{"formula": "gaseous NiCp(OH)", "case": "name: (cyclopentadienyl)(hydroxo)nickel", "xc": "binary-encounter-Bethe (BEB) theory on G0W0 levels//ωB97X-D3(BJ)", "remark": "not checked against measurements", "electron-impact TICS at 10 eV [Å²]": 0.240, "electron-impact TICS at 12 eV [Å²]": 1.00, "electron-impact TICS at 15 eV [Å²]": 2.57, "electron-impact TICS at 20 eV [Å²]": 5.76, "electron-impact TICS at 30 eV [Å²]": 10.7, "electron-impact TICS at 50 eV [Å²]": 15.3}
{"formula": "gaseous V(iPr)Cl3", "case": "name: trichloro(isopropyl)vanadium", "xc": "binary-encounter-Bethe (BEB) theory on Hartree-Fock orbitals with an ωB97M-V threshold", "remark": "not checked against measurements; its ionization threshold is unsure", "electron-impact TICS at 10 eV [Å²]": 0.0906, "electron-impact TICS at 12 eV [Å²]": 0.262, "electron-impact TICS at 15 eV [Å²]": 1.95, "electron-impact TICS at 20 eV [Å²]": 6.35, "electron-impact TICS at 30 eV [Å²]": 12.7, "electron-impact TICS at 50 eV [Å²]": 18.1}
{"formula": "gaseous MoCl5(SMe2)", "case": "name: pentachloro(dimethyl sulfide)molybdenum", "xc": "binary-encounter-Bethe (BEB) theory on G0W0 levels//ωB97X-D3(BJ)", "remark": "not checked against measurements", "electron-impact TICS at 10 eV [Å²]": 0.0619, "electron-impact TICS at 12 eV [Å²]": 1.27, "electron-impact TICS at 15 eV [Å²]": 5.56, "electron-impact TICS at 20 eV [Å²]": 13.6, "electron-impact TICS at 30 eV [Å²]": 24.1, "electron-impact TICS at 50 eV [Å²]": 32.0}
{"formula": "gaseous SiH3(NMe2)", "case": "name: (dimethylamino)silane", "xc": "binary-encounter-Bethe (BEB) theory on G0W0 levels//ωB97X-D3(BJ)", "remark": "not checked against measurements", "electron-impact TICS at 10 eV [Å²]": 0.174, "electron-impact TICS at 12 eV [Å²]": 0.484, "electron-impact TICS at 15 eV [Å²]": 1.76, "electron-impact TICS at 20 eV [Å²]": 4.75, "electron-impact TICS at 30 eV [Å²]": 9.07, "electron-impact TICS at 50 eV [Å²]": 12.3}
{"formula": "gaseous TiF3(NMe2)", "case": "name: (dimethylamido)trifluorotitanium", "xc": "binary-encounter-Bethe (BEB) theory on G0W0 levels//ωB97X-D3(BJ)", "remark": "not checked against measurements", "electron-impact TICS at 10 eV [Å²]": 0.0250, "electron-impact TICS at 12 eV [Å²]": 0.242, "electron-impact TICS at 15 eV [Å²]": 0.799, "electron-impact TICS at 20 eV [Å²]": 3.54, "electron-impact TICS at 30 eV [Å²]": 8.15, "electron-impact TICS at 50 eV [Å²]": 12.6}
{"formula": "gaseous Cu(OtBu)", "case": "name: (tert-butoxo)copper", "xc": "binary-encounter-Bethe (BEB) theory on G0W0 levels//ωB97X-D3(BJ)", "remark": "not checked against measurements", "electron-impact TICS at 10 eV [Å²]": 0.255, "electron-impact TICS at 12 eV [Å²]": 0.822, "electron-impact TICS at 15 eV [Å²]": 2.52, "electron-impact TICS at 20 eV [Å²]": 6.15, "electron-impact TICS at 30 eV [Å²]": 11.4, "electron-impact TICS at 50 eV [Å²]": 16.1}
{"formula": "gaseous GeCl2(OEt)", "case": "name: dichloro(ethoxo)germanium", "xc": "binary-encounter-Bethe (BEB) theory on G0W0 levels//ωB97X-D3(BJ)", "remark": "not checked against measurements", "electron-impact TICS at 10 eV [Å²]": 0.0565, "electron-impact TICS at 12 eV [Å²]": 0.319, "electron-impact TICS at 15 eV [Å²]": 2.22, "electron-impact TICS at 20 eV [Å²]": 6.23, "electron-impact TICS at 30 eV [Å²]": 11.9, "electron-impact TICS at 50 eV [Å²]": 16.5}
{"formula": "gaseous CI", "case": "name: iodomethylidyne radical", "xc": "binary-encounter-Bethe (BEB) theory on G0W0 levels//ωB97X-D3(BJ)", "remark": "not checked against measurements", "electron-impact TICS at 10 eV [Å²]": 0.108, "electron-impact TICS at 12 eV [Å²]": 0.509, "electron-impact TICS at 15 eV [Å²]": 1.86, "electron-impact TICS at 20 eV [Å²]": 3.67, "electron-impact TICS at 30 eV [Å²]": 5.85, "electron-impact TICS at 50 eV [Å²]": 7.19}
{"formula": "gaseous WOBr3", "case": "name: tribromooxotungsten", "xc": "binary-encounter-Bethe (BEB) theory on G0W0 levels//ωB97X-D3(BJ)", "remark": "not checked against measurements", "electron-impact TICS at 10 eV [Å²]": 0.179, "electron-impact TICS at 12 eV [Å²]": 0.728, "electron-impact TICS at 15 eV [Å²]": 3.48, "electron-impact TICS at 20 eV [Å²]": 8.19, "electron-impact TICS at 30 eV [Å²]": 13.9, "electron-impact TICS at 50 eV [Å²]": 17.9}
{"formula": "gaseous MoOS", "case": "name: oxosulfidomolybdenum", "xc": "binary-encounter-Bethe (BEB) theory on Hartree-Fock orbitals with an ωB97M-V threshold", "remark": "not checked against measurements", "electron-impact TICS at 10 eV [Å²]": 0.221, "electron-impact TICS at 12 eV [Å²]": 0.727}
{"formula": "gaseous EtCpH", "case": "name: 1-ethylcyclopentadiene", "xc": "binary-encounter-Bethe (BEB) theory on G0W0 levels//ωB97X-D3(BJ)", "remark": "not checked against measurements", "electron-impact TICS at 10 eV [Å²]": 0.388, "electron-impact TICS at 12 eV [Å²]": 0.966, "electron-impact TICS at 15 eV [Å²]": 2.85, "electron-impact TICS at 20 eV [Å²]": 6.87, "electron-impact TICS at 30 eV [Å²]": 12.8, "electron-impact TICS at 50 eV [Å²]": 17.5}
{"formula": "gaseous VCl3(NCO)", "case": "name: trichloro(isocyanato)vanadium", "xc": "binary-encounter-Bethe (BEB) theory on G0W0 levels//ωB97X-D3(BJ)", "remark": "not checked against measurements", "electron-impact TICS at 10 eV [Å²]": 0.00455, "electron-impact TICS at 12 eV [Å²]": 0.140, "electron-impact TICS at 15 eV [Å²]": 1.94, "electron-impact TICS at 20 eV [Å²]": 5.90, "electron-impact TICS at 30 eV [Å²]": 11.5, "electron-impact TICS at 50 eV [Å²]": 16.3}